Computed values

At the r²SCAN+rVV10 level, Cd$_{2}$P$_{2}$Se$_{6}$ (R$\bar{3}$, rhombohedral) shows a density of 5.08 g/cm³, an energy above competing phases of -85 meV/atom and a cohesive energy of 3.00 eV/atom. Experimentally, it has a density of 5.03 g/cm³ (rhombohedral, experimental).
At the r²SCAN level, Na4PbO4 (P-1) shows a density of 4.34 g/cm³, an energy above competing phases of 22 meV/atom and a cohesive energy of 3.49 eV/atom.